Task: estimate the rSCAN result for monoclinic ordered Ge0.75Si0.25O2 (P2/m).
Answer: hole mass (harmonic mean over directions) 1.306 m_e

Q: What does DFT (PBEsol) give for tetragonal AlIn2ScN4 (P-42m) (remark: doubtful)?
A: The hole mass (harmonic mean over directions) is 1.512 m_e.